rev-vdW-DF2 predicts that the band of the bend of OH bonded to Si (mixed with the Si-O stretch of OH bonded to Si; one mode per cell) at the reacting site before the step O-HfCl3* + MeOH → O-HfCl2(OMe)* + HCl (earlier: HfCl4 binds at O-H and loses Cl as HCl) on hydroxylated (101) face of α-cristobalite SiO<sub>2</sub> with 4.9 OH nm⁻² present as single silanols (cell area 1.6 nm²) (remark: such values missed their lab check in r2SCAN+rVV10) has a wave number (harmonic) of 895 1/cm.